| Formula | Case | Method | Remark | Result |
|---|---|---|---|---|
| gaseous Zr(NEtMe) | name: (ethylmethylamido)zirconium | G0W0@ωB97X-D3(BJ)//ωB97X-D3(BJ) | not checked against measurements; a ground state's spin is unsure | binding energy of occupied level 7 (counted from the highest, with levels of like energy grouped) 13.3 eV; binding energy of occupied level 8 (counted from the highest, with levels of like energy grouped) 14.1 eV; binding energy of occupied level 9 (counted from the highest, with levels of like energy grouped) 14.3 eV; binding energy of occupied level 10 (counted from the highest, with levels of like energy grouped) 15.1 eV; binding energy of occupied level 11 (counted from the highest, with levels of like energy grouped) 15.9 eV; binding energy of occupied level 12 (counted from the highest, with levels of like energy grouped) 16.3 eV |
| gaseous GeMe | name: methylgermanium | G0W0@ωB97X-D3(BJ)//ωB97X-D3(BJ) | not checked against measurements | binding energy of occupied level 7 (counted from the highest, with levels of like energy grouped) 22.4 eV |
| gaseous BH2(NMe2) | name: (dimethylamino)borane | G0W0@ωB97X-D3(BJ)//ωB97X-D3(BJ) | - | binding energy of occupied level 7 (counted from the highest, with levels of like energy grouped) 16.0 eV; binding energy of occupied level 8 (counted from the highest, with levels of like energy grouped) 16.1 eV; binding energy of occupied level 9 (counted from the highest, with levels of like energy grouped) 17.7 eV |
| gaseous WO2F2 | name: difluorodioxotungsten | G0W0@ωB97X-D3(BJ)//ωB97X-D3(BJ) | not checked against measurements | binding energy of occupied level 7 (counted from the highest, with levels of like energy grouped) 17.1 eV; binding energy of occupied level 8 (counted from the highest, with levels of like energy grouped) 17.9 eV; binding energy of occupied level 9 (counted from the highest, with levels of like energy grouped) 29.6 eV; binding energy of occupied level 10 (counted from the highest, with levels of like energy grouped) 37.7 eV |
| gaseous FeCp | name: (cyclopentadienyl)iron | G0W0@ωB97X-D3(BJ)//ωB97X-D3(BJ) | not checked against measurements; a ground state's spin is unsure | binding energy of occupied level 7 (counted from the highest, with levels of like energy grouped) 13.0 eV; binding energy of occupied level 8 (counted from the highest, with levels of like energy grouped) 13.2 eV; binding energy of occupied level 9 (counted from the highest, with levels of like energy grouped) 13.3 eV; binding energy of occupied level 10 (counted from the highest, with levels of like energy grouped) 13.4 eV; binding energy of occupied level 11 (counted from the highest, with levels of like energy grouped) 13.7 eV; binding energy of occupied level 12 (counted from the highest, with levels of like energy grouped) 14.0 eV |
| gaseous TiCpMe2 | name: (cyclopentadienyl)dimethyltitanium | G0W0@ωB97X-D3(BJ)//ωB97X-D3(BJ) | not checked against measurements | binding energy of occupied level 7 (counted from the highest, with levels of like energy grouped) 13.4 eV; binding energy of occupied level 8 (counted from the highest, with levels of like energy grouped) 13.5 eV; binding energy of occupied level 9 (counted from the highest, with levels of like energy grouped) 14.0 eV; binding energy of occupied level 10 (counted from the highest, with levels of like energy grouped) 17.8 eV; binding energy of occupied level 11 (counted from the highest, with levels of like energy grouped) 18.2 eV; binding energy of occupied level 12 (counted from the highest, with levels of like energy grouped) 21.0 eV |
| gaseous Sc(SH)2 | name: bis(sulfanyl)scandium | G0W0@ωB97X-D3(BJ)//ωB97X-D3(BJ) | not checked against measurements | binding energy of occupied level 7 (counted from the highest, with levels of like energy grouped) 21.5 eV; binding energy of occupied level 8 (counted from the highest, with levels of like energy grouped) 38.6 eV; binding energy of occupied level 9 (counted from the highest, with levels of like energy grouped) 39.5 eV |
| gaseous Ga(NMe2)2 | name: bis(dimethylamido)gallium | G0W0@ωB97X-D3(BJ)//ωB97X-D3(BJ) | not checked against measurements | binding energy of occupied level 7 (counted from the highest, with levels of like energy grouped) 12.9 eV; binding energy of occupied level 8 (counted from the highest, with levels of like energy grouped) 13.1 eV; binding energy of occupied level 9 (counted from the highest, with levels of like energy grouped) 13.7 eV; binding energy of occupied level 10 (counted from the highest, with levels of like energy grouped) 14.8 eV; binding energy of occupied level 11 (counted from the highest, with levels of like energy grouped) 15.3 eV; binding energy of occupied level 12 (counted from the highest, with levels of like energy grouped) 15.5 eV |
| gaseous HfCl3(OH) | name: trichloro(hydroxo)hafnium | G0W0@ωB97X-D3(BJ)//ωB97X-D3(BJ) | not checked against measurements | binding energy of occupied level 7 (counted from the highest, with levels of like energy grouped) 13.8 eV; binding energy of occupied level 8 (counted from the highest, with levels of like energy grouped) 18.3 eV; binding energy of occupied level 9 (counted from the highest, with levels of like energy grouped) 24.7 eV; binding energy of occupied level 10 (counted from the highest, with levels of like energy grouped) 31.4 eV |
| gaseous IrO2Cl2 | name: dichlorodioxoiridium | G0W0@ωB97X-D3(BJ)//ωB97X-D3(BJ) | not checked against measurements | binding energy of occupied level 7 (counted from the highest, with levels of like energy grouped) 12.9 eV; binding energy of occupied level 8 (counted from the highest, with levels of like energy grouped) 13.2 eV; binding energy of occupied level 9 (counted from the highest, with levels of like energy grouped) 13.4 eV; binding energy of occupied level 10 (counted from the highest, with levels of like energy grouped) 13.5 eV; binding energy of occupied level 11 (counted from the highest, with levels of like energy grouped) 13.9 eV; binding energy of occupied level 12 (counted from the highest, with levels of like energy grouped) 14.9 eV |
| gaseous MoCl2(OMe) | name: dichloro(methoxo)molybdenum | G0W0@ωB97X-D3(BJ)//ωB97X-D3(BJ) | not checked against measurements | binding energy of occupied level 7 (counted from the highest, with levels of like energy grouped) 11.9 eV; binding energy of occupied level 8 (counted from the highest, with levels of like energy grouped) 12.3 eV; binding energy of occupied level 9 (counted from the highest, with levels of like energy grouped) 12.5 eV; binding energy of occupied level 10 (counted from the highest, with levels of like energy grouped) 12.7 eV; binding energy of occupied level 11 (counted from the highest, with levels of like energy grouped) 12.9 eV; binding energy of occupied level 12 (counted from the highest, with levels of like energy grouped) 13.1 eV |
| gaseous CoH2 | name: cobalt dihydride | G0W0@ωB97X-D3(BJ)//ωB97X-D3(BJ) | not checked against measurements | binding energy of occupied level 7 (counted from the highest, with levels of like energy grouped) 15.3 eV |
| gaseous PMe2(OtBu) | name: (tert-butoxy)dimethylphosphine | G0W0@ωB97X-D3(BJ)//ωB97X-D3(BJ) | - | binding energy of occupied level 7 (counted from the highest, with levels of like energy grouped) 13.2 eV; binding energy of occupied level 8 (counted from the highest, with levels of like energy grouped) 13.9 eV; binding energy of occupied level 9 (counted from the highest, with levels of like energy grouped) 14.1 eV; binding energy of occupied level 10 (counted from the highest, with levels of like energy grouped) 14.5 eV; binding energy of occupied level 11 (counted from the highest, with levels of like energy grouped) 14.8 eV; binding energy of occupied level 12 (counted from the highest, with levels of like energy grouped) 15.5 eV |
| gaseous MoH2Cl3 | name: trichlorodihydridomolybdenum | G0W0@ωB97X-D3(BJ)//ωB97X-D3(BJ) | not checked against measurements | binding energy of occupied level 7 (counted from the highest, with levels of like energy grouped) 13.3 eV; binding energy of occupied level 8 (counted from the highest, with levels of like energy grouped) 13.5 eV; binding energy of occupied level 9 (counted from the highest, with levels of like energy grouped) 13.9 eV; binding energy of occupied level 10 (counted from the highest, with levels of like energy grouped) 14.1 eV; binding energy of occupied level 11 (counted from the highest, with levels of like energy grouped) 15.0 eV; binding energy of occupied level 12 (counted from the highest, with levels of like energy grouped) 25.0 eV |
| gaseous ZrMe2 | name: dimethylzirconium | G0W0@ωB97X-D3(BJ)//ωB97X-D3(BJ) | not checked against measurements; a ground state's spin is unsure | binding energy of occupied level 7 (counted from the highest, with levels of like energy grouped) 35.4 eV; binding energy of occupied level 8 (counted from the highest, with levels of like energy grouped) 36.4 eV |
| gaseous AlH(iBu) | name: hydrido(isobutyl)aluminium | G0W0@ωB97X-D3(BJ)//ωB97X-D3(BJ) | not checked against measurements | binding energy of occupied level 7 (counted from the highest, with levels of like energy grouped) 13.1 eV; binding energy of occupied level 8 (counted from the highest, with levels of like energy grouped) 13.5 eV; binding energy of occupied level 9 (counted from the highest, with levels of like energy grouped) 13.8 eV; binding energy of occupied level 10 (counted from the highest, with levels of like energy grouped) 15.0 eV; binding energy of occupied level 11 (counted from the highest, with levels of like energy grouped) 15.9 eV; binding energy of occupied level 12 (counted from the highest, with levels of like energy grouped) 18.6 eV |